Calculated properties

Compound; System; Method; Remark; Site-projected s spin magnetisation (PAW sphere) [electrons]; p-orbital spin population in the atom's PAW sphere [electrons]; d contribution to the atomic spin moment inside the PAW sphere [electrons]
a-InGaZnO4; "In atom (neighbours O at 2.07, 2.12, 2.12 and 2.27 Å; H at 1.80 Å; nearest metal Zn at 2.99 Å; 1.8 Å from the defect) at an O vacancy holding one H (charge 0; as H on metal; the missing O was bonded to 3 In; nearest metals In at 2.0 Å, In at 2.2 Å, In at 2.3 Å, Zn at 3.1 Å and In at 3.1 Å)"; LAK on r2SCAN geometries; "a learned potential made the glass; the structure isn't a minimum in HSE06; it may ionize in a larger cell; this form is never the stable one in HSE06"; -0.005; -0.003; 0.007